DFT results

Task: estimate the a mean-field microkinetic model on rev-vdW-DF2 (worse than guessing on published processes) result for thermal (plasma-free) ALD of Rh on Rh(211), Rh(CH<sub>2</sub>CHCH<sub>2</sub>)(CO)<sub>2</sub> + N<sub>2</sub>H<sub>4</sub> chemistry (doses: 10 Pa for 2 s then 100 Pa for 10 s, with 5 s purges) (remark: this model missed its lab check; every site acts as a step edge in the model; the precursor already loosens a ligand as it lands; the model has no sink for the precursor's carbon, so any that stays limits growth; no sign that the precursor is stable; rests on which adsorbates are assumed to crowd each other; the precursor may go on decomposing, so the real window may end far lower; the film may be impure; the window has gaps).
Answer: highest temperature of the ALD window, scanned from 50 to 400 °C 400 °C

Task: estimate the a mean-field microkinetic model on rev-vdW-DF2 (worse than guessing on published processes) result for Ru(0001) surface under thermal ALD of Ru with [RuCl2(CO)3]2 and N2H4 supplied in turn (doses: 10 Pa for 2 s then 100 Pa for 10 s, with 5 s purges) (remark: this model missed its lab check; depends on steps whose barriers are unknown; the model has no sink for the precursor's carbon, so any that stays limits growth; no sign that the precursor is stable; rests on which adsorbates are assumed to crowd each other; by-products leave only because the model's crowding weakens their binding).
Answer: highest temperature of the ALD window, scanned from 50 to 400 °C 275 °C

Task: estimate the a mean-field microkinetic model on optB88-vdW//rev-vdW-DF2 (worse than guessing on published processes) result for thermal (plasma-free) ALD of Ir on Ir(111), IrH(CO)<sub>4</sub> + N<sub>2</sub>O chemistry (doses: 10 Pa for 2 s then 100 Pa for 10 s, with 5 s purges) (remark: this model missed its lab check; the model has no sink for the precursor's carbon, so any that stays limits growth; no sign that the precursor is stable).
Answer: highest temperature of the ALD window, scanned from 50 to 400 °C 50 °C